Computed values

Calculations on an N atom (bonded to 3 O) of gaseous nitric acid (HNO3) (isolated molecule) with r2SCAN+rVV10 yield a N-O bond length (min) of 1.19 Å and a longest N-O bond distance of 1.42 Å.

Calculations on the aqueous conversion of [NbOCl2(OH)2(H2O)]⁻ (distorted octahedral, singlet) to [NbOCl2(OH)2]⁻ (square pyramidal, singlet) (water in the balanced reaction taken as liquid) with LC-ωPBE-D3(BJ)/SMD//B3LYP-D4 with no outer waters (remark: not checked against measurements) yield a ΔG⦵ at 25 °C of 4.3 kJ mol⁻¹.

With HSE06 on r2SCAN geometries, we obtain for an In atom (with a share of the trapped electrons; neighbours O at 2.18, 2.19, 2.20 and 2.30 Å; nearest metal In at 3.03 Å; 1.41 Å from the defect) at an O vacancy holding one H (charge -1; as H on metal; the missing O was bonded to 1 In, 1 Ga and 2 Zn; nearest metals In at 1.4 Å, In at 2.1 Å, In at 2.1 Å, Zn at 3.0 Å and Ga at 3.4 Å) in amorphous multicomponent oxide with In, Ga and Zn cations in a mole ratio of 4:2:3 (remark: such values missed their lab check, which had only other elements; a learned potential made the glass; metals trap two of the electrons, and in HSE06 such forms are almost never as stable as charge +1; the sign means little, as η is near 1) a ¹¹⁵In NMR quadrupolar coupling parameter C_Q of -131 MHz and an EFG tensor asymmetry of 0.88.

With PBEsol ΔSCF on r2SCAN+rVV10 geometries, we obtain for a Zr atom (in C7H12NOZr; bonded to O, N and 5 C, and to O of the surface) of the adsorbed product of the step O-Zr(C5H5)(NMe2)2* + H2O → O-Zr(C5H5)(NMe2)(OH)* + HNMe2 (earlier: ZrCp(NMe2)3 binds at O-H and loses NMe2 as HNMe2) on α-cristobalite SiO2(101) with 4.9 single silanols per nm² (coverage 0.61 per nm²) (remark: its lab check passed, but had no case like this; its calibration, in a metal, may not carry over; the product may have lower forms; less sure for a transition metal in a compound) a Zr 3d5/2 core-level binding energy (CLBE, from the surface's pre-adsorption vacuum level, aligned to one measured peak) of 186.57 eV.

Calculations on the reaction 2 RuH2(PF3)4(g) + Si3H8(g) → Ru2Si3(s) + 8 PF3(g) + 6 H2(g) with RPBE//rev-vdW-DF2 (remark: this method missed its lab check, putting depositions too far uphill) yield an electronic energy of reaction of 0.14 eV, a reaction Gibbs energy at 200 °C with all gaseous species at partial pressures of 1 bar of -7.62 eV, a reaction Gibbs energy at 300 °C with all gaseous species at partial pressures of 1 bar of -9.08 eV and a reaction Gibbs energy at 400 °C with all gaseous species at partial pressures of 1 bar of -10.52 eV.

With PBEsol (partly with r2SCAN force constants) + T-matrix and Boltzmann transport, we obtain for Cu(i) in cubic diamond (carbon) ([defect] = 1×10²⁰ cm⁻³, q = +1, ignoring scattering from mobile carriers) (remark: the same calculation in r2SCAN missed its lab check on dopants that give free carriers; may not be converged in the phonon mesh; from a small supercell, whose images affect the defect strongly; rough, as a distortion around the defect is nearly unstable) a lattice contribution to thermal conductivity at 300 K including boundary scattering with L_b = 20 nm of 55.5 W/(m·K), a lattice contribution to thermal conductivity at 300 K including boundary scattering with L_b = 100 nm of 125 W/(m·K) and a lattice contribution to thermal conductivity at 300 K including boundary scattering with L_b = 1000 nm of 208 W/(m·K).

With optB88-vdW//rev-vdW-DF2, we obtain for Si2 on the mixed aluminum/cobalt-terminated CoAl (110) surface (remark: the same calculation in rev-vdW-DF2 missed its lab check) a formation energy with SiH4(g) and H2(g) as reference states of -1.08 eV.

Calculations on Ti(Mo) in hexagonal molybdenum ditelluride with r2SCAN+rVV10 (remark: this charge state isn't settled) yield a nearest-neighbour Ti–Te distance, charge state 0 of 2.72 Å and a displacement of Ti from the lattice site in charge state 0 of 0.02 Å.

With r²SCAN, we obtain for the twin lamella three spacings thick on (111) in GaP in F-43m (both faces together, repeated every 57 Å) (remark: not checked against measurements) a calculated band gap reduction of 0.030 eV, a VBM shift relative to the perfect crystal of 0.018 eV and a conduction band offset relative to the perfect crystal (positive upward) of -0.013 eV.

Calculations on C(Si) in TiSi2 (titanium disilicide) in Cmcm (Si 4c site with nearest-neighbor Si at 2.38 Å) with RPBE + defect scattering theory (remark: not checked against measurements) yield a Δρ_0,avg/c in the dilute limit of 4.77 μΩ cm per at.%.

Calculations on V(Si)–Se(Si) in diamond cubic silicon in Fd-3m (q = 0, S = 1, approx. C3v) with PBEsol on HSE06 geometries (remark: the ground state is unsure) yield a total net spin on selenium atoms of 0.02 electrons and a total net spin on silicon atoms of 1.98 electrons.

Calculations on a-In-Si-O (In:Si = 5:1) containing an H_i defect (charge state +1, H forms a hydroxyl on an O with three In neighbours (2.18, 2.26, 2.29 Å), nearest other O 1.76 Å from H) with r²SCAN (remark: a learned potential made the glass; this method's wavenumbers just missed their lab check) yield a harmonic vibrational frequency of the O-H stretch of 3396 cm⁻¹, a d(O–H) of 0.981 Å and a QTAIM charge of H of 0.62 e.

Calculations on monolayer BN on a polar monolayer of α-In2Se3-type Al2Se3 (√7×√7 on √3×√3 cells, rotated by 11°, the polar layer strained to fit, the polar layer's dipole towards BN, which lies on its fourfold side) with rev-vdW-DF2 (remark: not checked against measurements) yield an interlayer binding energy of 15.01 meV/Å², an interlayer distance between facing atomic planes of 3.480 Å and an electrostatic potential difference (top vacuum minus bottom vacuum) of 1.826 V.

Calculations on an O atom (bonded to 2 In and 2 Zn; 2.70 Å from the defect) at an O vacancy holding one H (charge +1; as H on metal; the missing O was bonded to 3 In and 1 Zn; nearest metals Zn at 1.9 Å, In at 2.2 Å, In at 2.3 Å, In at 2.7 Å and Zn at 3.6 Å) in amorphous In-Ga-Zn oxide (In:Ga:Zn = 1:1:2) with HSE06 on r2SCAN geometries (remark: such values missed their lab check; a learned potential made the glass; includes a lasting rearrangement of the glass) yield a ¹⁷O QCC (C_Q) of 1.94 MHz.

Calculations on an O atom (bonded to 1 In and 3 Zn; 3.98 Å from the defect) at interstitial H (charge -1; as H on metal; nearest metals Zn at 1.6 Å, In at 2.1 Å, Zn at 2.5 Å, Ga at 2.5 Å and Zn at 3.2 Å) in amorphous In-Ga-Zn oxide (In:Ga:Zn = 2:1:2) with HSE06 on r2SCAN geometries (remark: such values missed their lab check; a learned potential made the glass; usually not the lowest form at this charge; includes a lasting rearrangement of the glass) yield a ¹⁷O QCC (C_Q) of 2.03 MHz.

Calculations on Al0.83Sc0.17N:Gd (12.5 cat%), layered hexagonal structure with the layers fixed flat (zero external stress, random alloy modelled by one Al34Sc8Gd6N48 SQS) with r²SCAN (remark: not checked against measurements) yield a total energy relative to the wurtzite structure of 172.9 meV per formula unit.

Calculations on the transition state in the aqueous oxidation of the Ge-Ge bond of GeH2(GeH3)-GeH3 (a cluster model of germanium) by HOCl (3 further explicit waters, etchant at 1 mol/L, one-step oxidation; at this point: 2 Ge-O bonds form, Ge-Ge breaks, O-Cl breaks and H transfer) with ωB97M-V/SMD//B3LYP-D4 yield a bond order (Wiberg) of the Ge–Ge linkage to the departing fragment of 0.70, a charge of the central Ge in Knizia's intrinsic atomic orbital scheme of 0.25 e, an IAO partial charge of the leaving germanium atom of 0.38 e and a WBI(Ge–O, forming) of 0.23.

Calculations on a shorted capacitor of tetragonal (P4mm) KNbO3 (001) between Al(001) electrodes (17 cation planes thick, ending in NbO2, fcc Al strained to fit the film, abrupt single-domain model) with r2SCAN+rVV10 (remark: not checked against measurements; carriers spilled into the film in r2SCAN+rVV10, so barriers and fields reflect a pinned band edge, not the interface) yield an out-of-plane zero-field polarization of the structure at the film center of 35.5 μC/cm2.

Calculations on gaseous HfCl3(Me-amd) (name: trichloro(N,N'-dimethylacetamidinato)hafnium) with binary-encounter-Bethe (BEB) theory on Hartree-Fock orbitals with an ωB97M-V threshold (remark: not checked against measurements; Hartree-Fock's electronic state may differ from DFT's) yield a total ionisation cross section σ_ion for 70 eV electrons of 25.8 Å², a total ionisation cross section σ_ion for 100 eV electrons of 25.2 Å², a total ionisation cross section σ_ion for 200 eV electrons of 20.0 Å², a total ionisation cross section σ_ion for 500 eV electrons of 11.8 Å² and a total ionisation cross section σ_ion for 1000 eV electrons of 7.12 Å².

With r2SCAN+rVV10 on rev-vdW-DF2 geometries, we obtain for an ordered monolayer of the thiol C18H38S (R-SH → RS* + ½ H2, R = octadecyl) on clean iridium (111) surface (coverage 5.24 molecules nm⁻², 1 per surface cell) (remark: this kind of calculation missed its lab check; such changes were mostly too negative) a work function change upon coating of -2.32 eV.

Calculations on the gas-phase dissociative ionization e⁻ + TiF4(AsH3) → TiF4⁺ + AsH3 + 2 e⁻ with PBE0-D3(BJ)//ωB97X-D3(BJ) (remark: not checked against measurements) yield a thermodynamic threshold energy at 0 K of 14.45 eV.

Calculations on an antiparallel bilayer of WS2 in AbA BaB stacking (atomic planes listed from the bottom, A/B/C for anions and a/b/c for cations) with rev-vdW-DF2 (remark: not checked against measurements) yield a valence band edge referenced to the upper vacuum level of -5.568 eV and an energy of the conduction band bottom with the top-side vacuum level set to zero of -4.166 eV.

With RPBE at r2SCAN's lattice, we obtain for N(O)–Cl(O) in monoclinic zirconia in P21/c (q = +3, 3-coordinate O site, point group C1) a nitrogen–oxygen bond distance in the defect center of 1.389 Å.

With optB86b-vdW, we obtain for the AcBbA BcCaB → AcBbA CaAbC sliding pathway of bilayer α-In2Se3 with its four-coordinate sides face to face (layers pressed together at 8 GPa, registry given from bottom to top, anions as capital letters) (remark: not checked against measurements; a layer's own planes slip at some shifts, so it may keep its form only by symmetry; the stacking is a saddle in r2SCAN+rVV10 once the layers' own planes may shear) an in-plane lattice parameter a constrained to the monolayer value of 4.047 Å, a change in the potential step ΔV = V(vacuum above) − V(vacuum below) of 24.2 mV and a switchable 2D sheet polarization (half the size of the change in dipole per area normal to the plane) of 0.107 pC/m.